Relaxed structures from a DFT study of an adatom of Sc on free-standing monolayer 2H-MoTe2

They can include metastable forms and reference structures, such as a clean host or a free molecule. Learned potentials proposed many of the starting structures, and made any amorphous part.

A slab (Mo36ScTe72, net moment 3 μB), relaxed in HSE06:
109
Lattice="21.0747 0 0 -10.5374 18.2512 0 0 0 20" pbc="T T F"
Te 3.501 2.017 7.322
Te 7.018 2.029 7.306
Te 10.527 2.031 7.302
Te 14.038 2.029 7.309
Te 17.53 2.037 7.305
Te -1.771 5.125 7.263
Te 1.747 5.06 7.308
Te 5.256 5.06 7.324
Te 8.772 5.071 7.304
Te 12.286 5.074 7.297
Te 15.804 5.087 7.31
Te -3.516 8.135 7.289
Te 0.004 8.111 7.317
Te 3.512 8.109 7.305
Te 7.021 8.109 7.304
Te 10.53 8.113 7.303
Te 14.043 8.119 7.297
Te -5.259 11.154 7.295
Te -1.748 11.159 7.296
Te 1.762 11.156 7.298
Te 5.271 11.152 7.308
Te 8.782 11.159 7.318
Te 12.291 11.154 7.304
Te -7.002 14.173 7.306
Te -3.501 14.194 7.298
Te 0.007 14.195 7.3
Te 3.522 14.198 7.317
Te 7.033 14.2 7.315
Te 10.545 14.195 7.321
Te -8.713 17.191 7.284
Te -5.244 17.233 7.316
Te -1.749 17.236 7.298
Te 1.749 17.237 7.297
Te 5.242 17.231 7.288
Te -0.047 2.002 7.407
Te 8.785 17.257 7.387
Mo 7.049 0.003 9.095
Mo 10.536 -0.001 9.088
Mo 17.454 0.018 9.108
Mo 5.264 3.022 9.107
Mo 8.771 3.044 9.092
Mo 12.278 3.048 9.087
Mo 1.785 3.067 9.119
Mo 15.783 3.058 9.094
Mo 19.21 3.18 9.097
Mo -3.505 6.128 9.088
Mo -0.011 6.072 9.098
Mo 3.493 6.089 9.1
Mo 7.022 6.086 9.095
Mo 10.532 6.084 9.088
Mo 14.037 6.097 9.085
Mo -5.269 9.134 9.084
Mo -1.766 9.139 9.086
Mo 1.766 9.136 9.092
Mo 5.269 9.121 9.094
Mo 8.775 9.122 9.094
Mo 12.289 9.128 9.088
Mo -7.012 12.147 9.09
Mo -3.502 12.169 9.086
Mo 0.007 12.167 9.087
Mo 3.512 12.162 9.094
Mo 7.017 12.17 9.101
Mo 10.549 12.167 9.104
Mo -8.744 15.177 9.105
Mo -5.248 15.196 9.096
Mo -1.749 15.208 9.088
Mo 1.752 15.214 9.091
Mo 5.278 15.221 9.104
Mo 8.784 15.169 9.122
Mo -10.387 18.128 9.13
Mo -6.998 18.235 9.113
Mo 3.496 18.237 9.093
Te -0.059 2.05 10.804
Te 8.737 17.242 10.844
Te 3.51 2.017 10.901
Te 7.032 2.026 10.889
Te 10.531 2.03 10.875
Te 14.03 2.032 10.872
Te 17.518 2.053 10.893
Te -1.783 5.14 10.924
Te 1.749 5.087 10.901
Te 5.262 5.069 10.877
Te 8.778 5.072 10.879
Te 12.289 5.074 10.875
Te 15.799 5.096 10.866
Te -3.519 8.139 10.881
Te -0.001 8.121 10.866
Te 3.511 8.117 10.884
Te 7.022 8.11 10.884
Te 10.535 8.11 10.876
Te 14.047 8.118 10.873
Te -5.254 11.148 10.877
Te 5.264 11.147 10.883
Te 8.78 11.149 10.88
Te 12.303 11.142 10.883
Te -1.749 11.159 10.876
Te 1.756 11.157 10.883
Te -6.985 14.152 10.885
Te -3.493 14.187 10.881
Te 0.004 14.193 10.877
Te 3.51 14.194 10.875
Te 7.013 14.181 10.9
Te 10.557 14.185 10.897
Te -8.654 17.152 10.946
Te -5.217 17.225 10.884
Te -1.741 17.233 10.881
Te 1.743 17.237 10.882
Te 5.219 17.233 10.913
Sc 0.043 0 12.737

A slab (Mo36ScTe72, net moment 1 μB), relaxed in HSE06:
109
Lattice="21.0747 0 0 -10.5374 18.2512 0 0 0 20" pbc="T T F"
Te 12.287 5.067 7.349
Te -3.508 8.115 7.341
Te 3.51 8.118 7.35
Te 7.021 8.106 7.349
Te 14.049 8.103 7.347
Te -5.253 11.137 7.345
Te -1.747 11.151 7.345
Te 1.756 11.155 7.346
Te -6.967 14.151 7.305
Te 0.004 14.198 7.345
Te 6.976 14.164 7.312
Te 3.481 2.039 7.406
Te 7 2.025 7.382
Te 10.531 2.031 7.353
Te 14.062 2.029 7.382
Te 17.573 2.035 7.389
Te -0.005 2.097 7.382
Te -1.766 5.077 7.399
Te 1.762 5.082 7.394
Te 5.264 5.067 7.365
Te 8.775 5.066 7.354
Te 15.802 5.068 7.358
Te 0.002 8.113 7.354
Te 10.533 8.113 7.351
Te 5.259 11.145 7.351
Te 8.773 11.159 7.369
Te 12.303 11.152 7.359
Te -3.503 14.195 7.365
Te 3.514 14.204 7.373
Te 10.539 14.197 7.412
Te -5.282 17.231 7.377
Te -1.757 17.241 7.355
Te 1.758 17.243 7.353
Te 5.288 17.244 7.382
Te -8.837 17.225 7.524
Te 8.847 17.244 7.537
Mo 10.539 0.005 9.142
Mo 8.779 3.042 9.146
Mo 12.283 3.047 9.144
Mo 7.023 6.084 9.144
Mo 10.535 6.083 9.137
Mo 14.042 6.078 9.139
Mo 17.535 6.114 9.15
Mo -5.26 9.114 9.132
Mo -1.753 9.128 9.138
Mo 1.753 9.133 9.141
Mo 5.265 9.121 9.139
Mo 8.769 9.118 9.139
Mo 12.301 9.117 9.135
Mo -6.987 12.155 9.144
Mo -3.498 12.152 9.136
Mo 0.004 12.17 9.135
Mo 3.505 12.156 9.141
Mo -1.739 15.211 9.14
Mo 1.742 15.218 9.142
Mo 3.574 0.025 9.195
Mo 17.509 0.052 9.201
Mo 1.733 3.084 9.211
Mo 5.251 3.062 9.175
Mo 15.821 3.062 9.169
Mo 19.3 3.059 9.204
Mo 0.003 6.113 9.167
Mo 3.53 6.113 9.155
Mo 10.546 12.132 9.156
Mo 6.988 12.172 9.15
Mo -8.628 15.044 9.179
Mo 8.645 15.056 9.181
Mo -5.272 15.178 9.16
Mo 5.284 15.203 9.164
Mo -3.506 18.233 9.156
Mo 3.505 18.236 9.156
Mo 0.02 0.259 9.296
Te 7.027 2.025 10.933
Te 10.533 2.029 10.932
Te 14.037 2.032 10.928
Te -1.792 5.142 10.943
Te 5.279 5.092 10.949
Te 8.782 5.072 10.928
Te 12.284 5.073 10.928
Te 15.788 5.094 10.944
Te -3.515 8.134 10.935
Te -0.001 8.142 10.942
Te 3.515 8.138 10.937
Te 7.023 8.112 10.929
Te 10.536 8.112 10.92
Te 14.051 8.108 10.921
Te -5.245 11.127 10.925
Te 5.25 11.136 10.933
Te 8.767 11.141 10.925
Te 12.314 11.134 10.928
Te -1.746 11.154 10.925
Te 1.751 11.158 10.929
Te -3.486 14.18 10.923
Te 0.002 14.191 10.931
Te 3.495 14.191 10.923
Te 10.539 14.156 10.93
Te -8.733 17.135 10.887
Te -1.742 17.233 10.934
Te 1.743 17.236 10.938
Te 8.743 17.173 10.891
Te 3.52 2.048 10.984
Te 17.533 2.054 10.995
Te 1.781 5.148 10.957
Te -6.933 14.11 11.013
Te 6.946 14.129 11.018
Te -5.231 17.213 10.961
Te 5.234 17.229 10.963
Te -0.021 2.26 11.084
Sc 10.535 18.245 12.695

A slab (Mo36ScTe72, net moment 1 μB), relaxed in HSE06:
109
Lattice="21.0747 0 0 -10.5374 18.2512 0 0 0 20" pbc="T T F"
Te 10.532 2.034 7.348
Te -1.774 5.099 7.32
Te 8.781 5.078 7.343
Te 12.289 5.078 7.339
Te -3.516 8.123 7.331
Te 3.511 8.1 7.34
Te 7.026 8.114 7.338
Te 14.043 8.123 7.338
Te -1.747 11.146 7.336
Te 1.755 11.141 7.333
Te -5.256 11.15 7.349
Te 12.295 11.17 7.343
Te -6.97 14.169 7.339
Te -3.488 14.188 7.34
Te 0.003 14.185 7.343
Te 6.976 14.177 7.311
Te -8.692 17.2 7.343
Te -1.743 17.234 7.342
Te 1.746 17.234 7.339
Te 5.235 17.225 7.342
Te 3.516 2.015 7.376
Te 7.028 2.031 7.351
Te 14.04 2.026 7.363
Te 17.526 2.032 7.363
Te 1.753 5.044 7.356
Te 5.265 5.06 7.373
Te 15.801 5.086 7.361
Te 0.001 8.091 7.365
Te 10.533 8.128 7.352
Te 5.262 11.142 7.352
Te 8.781 11.181 7.364
Te 3.504 14.19 7.361
Te 10.558 14.246 7.428
Te -5.24 17.234 7.394
Te -0.04 1.983 7.488
Te 8.792 17.259 7.487
Mo 7.072 0.012 9.145
Mo 8.776 3.053 9.136
Mo 12.28 3.055 9.133
Mo 15.784 3.061 9.15
Mo -0.009 6.047 9.147
Mo -3.502 6.123 9.138
Mo 3.494 6.09 9.143
Mo 7.034 6.096 9.135
Mo 10.537 6.089 9.13
Mo 14.034 6.103 9.131
Mo -5.265 9.12 9.128
Mo -1.769 9.128 9.129
Mo 1.768 9.125 9.131
Mo 5.267 9.106 9.132
Mo 8.765 9.136 9.134
Mo 12.301 9.145 9.132
Mo 3.495 12.148 9.133
Mo -7.011 12.156 9.14
Mo -3.488 12.166 9.131
Mo 0.006 12.151 9.128
Mo 6.996 12.181 9.144
Mo -1.745 15.203 9.133
Mo 1.74 15.212 9.133
Mo 0.002 18.249 9.132
Mo 3.485 18.227 9.143
Mo 3.543 0.008 9.188
Mo 17.416 0.032 9.175
Mo 5.279 3.021 9.159
Mo 1.813 3.065 9.179
Mo 19.2 3.166 9.165
Mo 10.558 12.157 9.151
Mo 8.64 15.113 9.167
Mo -8.625 15.205 9.175
Mo -5.223 15.171 9.153
Mo 5.26 15.202 9.153
Mo -10.328 18.122 9.218
Te 7.051 2.032 10.94
Te 10.534 2.033 10.917
Te 14.022 2.03 10.918
Te -0.049 2.071 10.854
Te 5.276 5.08 10.917
Te 8.787 5.081 10.922
Te 12.288 5.081 10.921
Te 15.792 5.103 10.915
Te -3.518 8.134 10.93
Te 0 8.109 10.905
Te 3.512 8.114 10.928
Te 7.026 8.116 10.927
Te 10.535 8.124 10.909
Te 14.046 8.123 10.92
Te -5.247 11.139 10.914
Te -1.744 11.145 10.921
Te 1.751 11.142 10.926
Te 5.252 11.134 10.918
Te 8.774 11.164 10.92
Te 12.304 11.152 10.937
Te -3.47 14.175 10.937
Te 0.003 14.179 10.918
Te 3.487 14.18 10.917
Te 10.553 14.221 10.891
Te -5.187 17.221 10.927
Te -1.728 17.228 10.929
Te 1.734 17.23 10.932
Te 8.703 17.216 10.882
Te 3.542 2.037 10.971
Te 17.498 2.056 10.962
Te -1.785 5.138 10.978
Te 1.762 5.091 10.953
Te -6.936 14.13 10.97
Te 6.949 14.149 10.997
Te -8.593 17.14 11.044
Te 5.194 17.215 10.971
Sc 10.523 18.2 12.689

A slab (Mo36ScTe72, charge -1, net moment 4 μB), relaxed in r2SCAN+rVV10:
109
Lattice="21.2375 0 0 -10.6187 18.3922 0 0 0 20" pbc="T T F"
Te 10.626 2.043 7.296
Te 14.168 2.04 7.303
Te 17.711 2.026 7.323
Te 3.576 2.1 7.264
Te 7.089 2.052 7.31
Te -1.762 5.079 7.32
Te 1.78 5.123 7.3
Te 5.318 5.131 7.308
Te 8.857 5.116 7.293
Te 12.397 5.111 7.299
Te 15.938 5.098 7.315
Te -3.541 8.165 7.305
Te -0.004 8.156 7.314
Te 3.536 8.181 7.293
Te 7.077 8.18 7.294
Te 10.62 8.178 7.298
Te 14.158 8.179 7.304
Te -5.318 11.246 7.305
Te -1.775 11.229 7.303
Te 1.76 11.229 7.296
Te 5.292 11.23 7.292
Te 8.834 11.229 7.305
Te 12.371 11.256 7.321
Te -7.093 14.336 7.348
Te -3.529 14.295 7.294
Te -0.001 14.293 7.295
Te 3.528 14.291 7.295
Te 7.054 14.281 7.318
Te 10.56 14.277 7.277
Te 8.805 17.326 7.309
Te -5.278 17.369 7.299
Te -1.762 17.362 7.299
Te 1.765 17.36 7.292
Te 5.29 17.356 7.306
Te 0.047 1.995 7.409
Te -8.823 17.39 7.449
Mo 7.108 0 9.096
Mo 3.708 0.16 9.116
Mo 15.934 3.05 9.108
Mo 1.888 3.128 9.118
Mo 5.32 3.094 9.102
Mo 8.866 3.078 9.089
Mo 12.396 3.065 9.09
Mo 19.448 3.06 9.134
Mo -3.531 6.127 9.105
Mo 0.006 6.112 9.111
Mo 7.095 6.148 9.09
Mo 10.624 6.134 9.09
Mo 14.163 6.132 9.096
Mo 3.537 6.16 9.098
Mo -5.307 9.196 9.097
Mo -1.775 9.188 9.098
Mo 1.772 9.194 9.095
Mo 5.301 9.196 9.091
Mo 8.843 9.188 9.094
Mo 12.382 9.196 9.097
Mo 7.052 12.228 9.099
Mo -3.537 12.26 9.097
Mo -0.001 12.252 9.092
Mo 3.527 12.25 9.092
Mo 10.574 12.267 9.113
Mo 14.158 12.254 9.104
Mo 12.26 15.2 9.128
Mo -5.245 15.331 9.11
Mo -1.76 15.308 9.093
Mo 1.766 15.315 9.09
Mo 5.279 15.309 9.102
Mo 8.823 15.28 9.124
Mo 0.009 18.387 9.087
Mo 3.52 18.386 9.093
Mo 7.044 18.372 9.112
Mo 10.463 18.307 9.167
Te -8.752 17.363 10.8
Te 10.625 2.042 10.88
Te 14.15 2.037 10.89
Te 17.687 2.023 10.917
Te 0.056 2.068 10.865
Te 7.103 2.055 10.88
Te -1.772 5.112 10.911
Te 1.794 5.148 10.919
Te 5.327 5.14 10.884
Te 8.858 5.115 10.885
Te 12.391 5.109 10.883
Te 15.928 5.105 10.891
Te -3.543 8.174 10.894
Te -0.001 8.171 10.888
Te 3.54 8.188 10.895
Te 7.075 8.177 10.888
Te 10.618 8.172 10.888
Te 14.157 8.178 10.887
Te -5.31 11.24 10.893
Te -1.771 11.233 10.888
Te 1.76 11.232 10.889
Te 5.285 11.224 10.894
Te 8.824 11.215 10.898
Te 12.377 11.242 10.888
Te -7.073 14.31 10.877
Te -3.514 14.291 10.906
Te 0.002 14.293 10.887
Te 3.516 14.287 10.893
Te 7.028 14.256 10.896
Te -5.247 17.371 10.916
Te -1.752 17.363 10.883
Te 1.758 17.359 10.886
Te 5.257 17.353 10.896
Te 3.603 2.113 10.966
Te 10.554 14.262 10.973
Te 8.716 17.281 10.982
Sc 10.63 18.307 12.736

A slab (Mo36ScTe72, charge -1, net moment 4 μB), relaxed in r2SCAN+rVV10:
109
Lattice="21.2375 0 0 -10.6187 18.3922 0 0 0 20" pbc="T T F"
Te 3.564 2.058 7.24
Te 1.779 5.125 7.244
Te 8.853 5.111 7.246
Te 3.54 8.183 7.246
Te 14.161 8.176 7.248
Te -1.771 11.238 7.248
Te -7.081 14.315 7.249
Te 8.792 17.34 7.239
Te -5.287 17.37 7.243
Te -1.759 17.365 7.247
Te 0.031 2.014 7.348
Te 7.089 2.039 7.262
Te 10.626 2.042 7.254
Te 14.163 2.041 7.252
Te 17.703 2.03 7.267
Te -1.765 5.1 7.253
Te 5.311 5.116 7.264
Te 12.394 5.111 7.251
Te 15.937 5.1 7.263
Te -3.537 8.172 7.253
Te 0.001 8.165 7.268
Te 7.082 8.18 7.253
Te 10.623 8.178 7.25
Te -5.309 11.242 7.253
Te 1.765 11.24 7.253
Te 5.301 11.239 7.25
Te 8.849 11.245 7.251
Te 12.386 11.253 7.263
Te -3.545 14.309 7.268
Te -0.001 14.299 7.253
Te 3.533 14.3 7.252
Te 7.067 14.295 7.269
Te 10.609 14.318 7.265
Te 1.767 17.362 7.251
Te 5.293 17.363 7.268
Te -8.861 17.418 7.355
Mo 14.137 0.002 9.05
Mo 8.861 3.073 9.044
Mo 12.398 3.067 9.045
Mo 7.093 6.138 9.043
Mo 10.621 6.132 9.042
Mo 14.161 6.136 9.045
Mo 3.531 6.158 9.049
Mo -5.31 9.196 9.045
Mo -1.775 9.203 9.048
Mo 1.778 9.202 9.048
Mo 5.304 9.2 9.044
Mo 8.855 9.202 9.044
Mo 12.394 9.196 9.044
Mo 7.07 12.241 9.049
Mo -7.068 12.272 9.049
Mo -3.535 12.252 9.047
Mo -0.006 12.257 9.047
Mo 3.532 12.261 9.048
Mo -1.759 15.329 9.048
Mo 1.767 15.318 9.048
Mo 0.003 18.384 9.045
Mo 3.655 0.059 9.065
Mo 1.872 3.129 9.064
Mo 5.324 3.069 9.051
Mo 15.927 3.052 9.055
Mo 19.435 3.088 9.065
Mo -3.529 6.135 9.05
Mo 0.004 6.113 9.057
Mo 10.606 12.269 9.053
Mo -5.321 15.337 9.057
Mo 5.288 15.314 9.059
Mo 8.83 15.318 9.067
Mo 12.395 15.283 9.061
Mo 10.455 18.311 9.103
Mo -3.517 18.371 9.05
Mo 7.057 18.38 9.067
Te 7.098 2.042 10.835
Te 10.625 2.044 10.834
Te 14.153 2.043 10.848
Te 0.033 2.075 10.815
Te 5.318 5.122 10.832
Te 8.855 5.112 10.84
Te 12.391 5.112 10.836
Te 15.93 5.108 10.837
Te -3.541 8.177 10.841
Te 0.001 8.174 10.833
Te 3.544 8.188 10.848
Te 7.083 8.179 10.834
Te 10.623 8.176 10.836
Te 14.16 8.176 10.84
Te -5.307 11.237 10.841
Te -1.77 11.238 10.847
Te 1.764 11.24 10.843
Te 5.3 11.234 10.843
Te 8.847 11.236 10.847
Te 12.39 11.244 10.834
Te -3.538 14.304 10.833
Te -0.002 14.298 10.843
Te 7.054 14.273 10.847
Te -8.81 17.389 10.809
Te -1.754 17.365 10.848
Te 1.761 17.363 10.844
Te 5.268 17.362 10.849
Te 17.692 2.037 10.863
Te 3.577 2.066 10.889
Te -1.774 5.121 10.862
Te 1.789 5.144 10.869
Te -7.07 14.297 10.862
Te 3.524 14.294 10.852
Te 10.613 14.306 10.862
Te -5.266 17.367 10.871
Te 8.737 17.306 10.964
Sc 0.035 0.017 12.761

A slab (Mo36ScTe72, charge -1, net moment 4 μB), relaxed in r2SCAN+rVV10:
109
Lattice="21.2375 0 0 -10.6187 18.3922 0 0 0 20" pbc="T T F"
Te 12.393 5.105 7.249
Te -3.537 8.18 7.248
Te 10.62 8.174 7.248
Te 14.162 8.172 7.249
Te -5.304 11.238 7.248
Te -7.065 14.295 7.245
Te -0.001 14.307 7.25
Te 7.057 14.283 7.242
Te 7.076 2.044 7.261
Te 10.623 2.042 7.251
Te 14.173 2.039 7.263
Te 17.715 2.046 7.265
Te 0.012 2.088 7.265
Te 3.538 2.05 7.271
Te -1.77 5.121 7.268
Te 1.773 5.128 7.263
Te 5.309 5.107 7.258
Te 8.852 5.107 7.252
Te 15.934 5.106 7.254
Te -0.001 8.182 7.254
Te 3.535 8.18 7.252
Te 7.078 8.173 7.253
Te -1.768 11.244 7.251
Te 1.765 11.243 7.25
Te 5.3 11.233 7.252
Te 8.842 11.239 7.259
Te 12.389 11.24 7.261
Te -3.541 14.309 7.261
Te 3.539 14.305 7.265
Te 10.624 14.296 7.263
Te -8.86 17.37 7.318
Te -5.316 17.376 7.271
Te -1.769 17.372 7.255
Te 1.773 17.369 7.255
Te 5.315 17.361 7.253
Te 8.895 17.364 7.361
Mo 10.621 0.001 9.046
Mo 8.854 3.064 9.046
Mo 12.392 3.064 9.045
Mo -3.548 6.149 9.048
Mo 7.082 6.129 9.045
Mo 10.625 6.131 9.042
Mo 14.16 6.128 9.043
Mo -5.306 9.196 9.042
Mo -1.771 9.202 9.046
Mo 1.765 9.205 9.047
Mo 5.303 9.193 9.045
Mo 8.85 9.19 9.044
Mo 12.392 9.187 9.042
Mo -7.06 12.26 9.047
Mo -3.537 12.257 9.046
Mo 0 12.266 9.046
Mo 3.53 12.254 9.048
Mo -1.763 15.327 9.048
Mo 1.76 15.325 9.048
Mo 3.56 0.023 9.076
Mo 7.089 0.001 9.053
Mo 17.647 0.022 9.061
Mo 0.063 0.13 9.108
Mo -1.768 3.087 9.07
Mo 1.787 3.101 9.067
Mo 5.312 3.071 9.059
Mo 15.941 3.071 9.055
Mo 3.548 6.147 9.05
Mo 0 6.152 9.058
Mo 10.613 12.248 9.053
Mo 7.058 12.25 9.052
Mo 8.813 15.207 9.068
Mo -5.315 15.318 9.058
Mo 5.312 15.32 9.06
Mo 12.422 15.261 9.063
Mo 3.544 18.38 9.051
Te 7.088 2.047 10.844
Te 10.625 2.044 10.839
Te 14.163 2.041 10.837
Te -1.782 5.147 10.848
Te 5.316 5.119 10.845
Te 8.856 5.11 10.836
Te 12.392 5.108 10.837
Te 15.927 5.115 10.844
Te -3.541 8.186 10.842
Te -0.002 8.193 10.847
Te 3.538 8.186 10.843
Te 7.08 8.173 10.836
Te 10.622 8.172 10.837
Te 14.161 8.172 10.835
Te -5.301 11.232 10.84
Te -1.768 11.244 10.84
Te 1.763 11.243 10.844
Te 5.297 11.228 10.844
Te 8.841 11.228 10.841
Te 12.394 11.23 10.834
Te -3.533 14.301 10.839
Te -0.001 14.304 10.844
Te 3.53 14.3 10.839
Te 8.847 17.333 10.818
Te -1.762 17.37 10.842
Te 1.768 17.369 10.841
Te 17.7 2.047 10.862
Te 3.548 2.064 10.868
Te 0.009 2.16 10.923
Te 1.783 5.152 10.853
Te -7.052 14.273 10.866
Te 7.043 14.264 10.878
Te 10.625 14.277 10.865
Te -8.806 17.327 10.853
Te -5.287 17.367 10.853
Te 5.295 17.363 10.86
Sc 21.23 0.004 12.758

A slab (Mo36ScTe72, charge -1, net moment 2 μB), relaxed in r2SCAN+rVV10:
109
Lattice="21.2375 0 0 -10.6187 18.3922 0 0 0 20" pbc="T T F"
Te 10.626 2.049 7.307
Te 14.169 2.036 7.32
Te 17.709 2.017 7.324
Te 0.015 2.069 7.305
Te 3.547 2.075 7.315
Te 7.086 2.055 7.303
Te -1.773 5.099 7.321
Te 1.766 5.125 7.301
Te 5.305 5.12 7.305
Te 8.849 5.115 7.305
Te 12.388 5.118 7.311
Te 15.928 5.104 7.309
Te -3.546 8.171 7.311
Te -0.01 8.172 7.305
Te 3.52 8.171 7.3
Te 7.061 8.165 7.313
Te 10.599 8.192 7.327
Te 14.15 8.185 7.309
Te -5.297 11.236 7.3
Te -1.77 11.235 7.304
Te 1.758 11.233 7.305
Te 5.283 11.22 7.327
Te 8.781 11.205 7.271
Te -7.053 14.312 7.31
Te -3.534 14.303 7.309
Te -0.005 14.301 7.302
Te 3.522 14.297 7.315
Te 7.04 14.262 7.318
Te -8.809 17.428 7.271
Te -5.304 17.387 7.323
Te -1.764 17.375 7.305
Te 1.779 17.372 7.311
Te 5.325 17.356 7.327
Te 12.375 11.276 7.358
Te 8.905 17.321 7.423
Te 10.648 14.313 7.453
Mo 3.543 0.043 9.112
Mo 7.098 0.019 9.099
Mo 10.626 0.004 9.099
Mo 17.676 -0.002 9.138
Mo 0.13 0.08 9.127
Mo -1.762 3.053 9.117
Mo 1.769 3.106 9.108
Mo 5.323 3.087 9.101
Mo 8.854 3.073 9.099
Mo 12.394 3.07 9.102
Mo 15.938 3.066 9.109
Mo 0.001 6.136 9.103
Mo 3.529 6.14 9.101
Mo 7.074 6.125 9.103
Mo 10.61 6.133 9.103
Mo 14.162 6.135 9.102
Mo 17.692 6.128 9.104
Mo -5.309 9.201 9.104
Mo -1.772 9.194 9.101
Mo 1.757 9.192 9.101
Mo 5.278 9.166 9.107
Mo 8.802 9.206 9.119
Mo 12.388 9.187 9.109
Mo 10.47 12.124 9.132
Mo -3.53 12.248 9.102
Mo 7.058 12.212 9.129
Mo -7.008 12.275 9.117
Mo -0.005 12.256 9.1
Mo 3.51 12.252 9.111
Mo -5.286 15.33 9.106
Mo -1.762 15.328 9.097
Mo 1.752 15.325 9.101
Mo 5.279 15.312 9.12
Mo -8.689 15.493 9.127
Mo 3.548 18.38 9.114
Mo 8.707 15.23 9.176
Te 10.725 14.279 10.799
Te 10.623 2.048 10.891
Te 14.161 2.044 10.896
Te 0.025 2.095 10.93
Te 3.556 2.085 10.897
Te 7.088 2.055 10.894
Te 17.697 2.05 10.915
Te -1.772 5.112 10.894
Te 1.769 5.132 10.905
Te 5.304 5.118 10.897
Te 8.849 5.11 10.897
Te 12.388 5.116 10.892
Te 15.925 5.112 10.899
Te -3.543 8.173 10.894
Te -0.011 8.174 10.898
Te 3.514 8.166 10.905
Te 7.052 8.153 10.905
Te 10.606 8.18 10.894
Te 14.156 8.178 10.899
Te -5.284 11.23 10.916
Te -1.768 11.234 10.897
Te 1.747 11.229 10.902
Te 5.26 11.197 10.903
Te 12.394 11.247 10.877
Te -7.02 14.312 10.923
Te -3.524 14.304 10.892
Te -0.011 14.301 10.895
Te 3.491 14.295 10.905
Te -5.29 17.39 10.887
Te -1.763 17.374 10.89
Te 1.764 17.369 10.897
Te 5.302 17.355 10.924
Te 8.909 17.397 10.864
Te 8.775 11.191 10.989
Te 6.95 14.217 10.999
Te -8.783 17.444 10.978
Sc 8.873 15.242 12.729

A slab (Mo36ScTe72, charge -1, net moment 6 μB), relaxed in r2SCAN+rVV10:
109
Lattice="21.2375 0 0 -10.6187 18.3922 0 0 0 20" pbc="T T F"
Te -5.195 17.333 7.237
Te 7.078 2.04 7.349
Te 10.623 2.043 7.338
Te 12.385 5.113 7.343
Te 1.763 5.187 7.28
Te -3.548 8.175 7.348
Te 7.064 8.17 7.346
Te 10.607 8.176 7.346
Te -5.319 11.248 7.34
Te -3.51 14.286 7.339
Te 0.015 14.291 7.342
Te 10.521 14.265 7.31
Te 8.785 17.308 7.326
Te 1.774 17.357 7.341
Te 3.509 2.047 7.413
Te 14.156 2.041 7.351
Te 17.701 2.021 7.367
Te -1.762 5.099 7.371
Te 5.288 5.115 7.357
Te 8.835 5.109 7.358
Te 15.932 5.101 7.361
Te -0.011 8.176 7.367
Te 3.533 8.182 7.367
Te 14.147 8.185 7.355
Te -1.771 11.236 7.356
Te 1.764 11.235 7.35
Te 5.289 11.229 7.352
Te 8.82 11.217 7.365
Te 12.362 11.265 7.374
Te 3.534 14.29 7.358
Te 7.055 14.28 7.391
Te -7.082 14.358 7.419
Te -1.741 17.36 7.362
Te 5.295 17.36 7.37
Te 0.041 1.994 7.484
Te -8.812 17.371 7.515
Mo 10.65 0.005 9.138
Mo 5.34 3.09 9.15
Mo 8.857 3.051 9.138
Mo 12.383 3.071 9.138
Mo -3.539 6.142 9.15
Mo 7.057 6.145 9.145
Mo 10.617 6.135 9.139
Mo 14.151 6.131 9.14
Mo -5.311 9.207 9.142
Mo -1.786 9.195 9.148
Mo 12.365 9.199 9.145
Mo -7.065 12.25 9.148
Mo -3.546 12.253 9.144
Mo 0.007 12.259 9.147
Mo -1.741 15.292 9.142
Mo 1.769 15.317 9.147
Mo -3.528 18.38 9.142
Mo 3.517 18.388 9.146
Mo 15.923 3.049 9.153
Mo 19.413 3.076 9.172
Mo 1.79 3.315 9.174
Mo 0.023 6.131 9.164
Mo 3.503 6.137 9.158
Mo 1.76 9.209 9.154
Mo 5.309 9.199 9.152
Mo 8.831 9.172 9.151
Mo 3.526 12.248 9.154
Mo 7.044 12.22 9.163
Mo 10.556 12.27 9.167
Mo 12.205 15.158 9.167
Mo 5.281 15.314 9.165
Mo 8.824 15.299 9.196
Mo -5.188 15.393 9.15
Mo -6.739 18.343 9.151
Mo 10.4 18.251 9.214
Mo 7.064 18.365 9.17
Te -8.729 17.333 10.79
Te 3.533 2.048 10.907
Te 7.091 2.04 10.936
Te 10.622 2.044 10.936
Te 14.142 2.045 10.938
Te 0.031 2.061 10.904
Te 5.3 5.115 10.944
Te 8.841 5.105 10.922
Te 12.383 5.111 10.933
Te 15.921 5.11 10.932
Te -3.555 8.181 10.944
Te -0.016 8.189 10.943
Te 3.536 8.187 10.942
Te 10.612 8.167 10.942
Te 14.149 8.181 10.928
Te -5.314 11.242 10.947
Te -1.774 11.239 10.936
Te 12.377 11.25 10.93
Te -7.059 14.332 10.892
Te 0.01 14.294 10.948
Te -1.736 17.362 10.918
Te 1.764 17.361 10.944
Te 5.258 17.364 10.949
Te 17.675 2.034 10.965
Te -1.779 5.125 10.952
Te 7.066 8.164 10.952
Te 1.758 11.238 10.954
Te 5.28 11.221 10.961
Te 8.818 11.201 10.955
Te 10.54 14.246 11.049
Te -3.502 14.283 10.951
Te 3.518 14.29 10.954
Te 7.026 14.254 10.957
Te 1.772 5.211 11.053
Te -5.172 17.333 11.059
Te 8.708 17.285 11.08
Sc -10.426 18.354 12.763
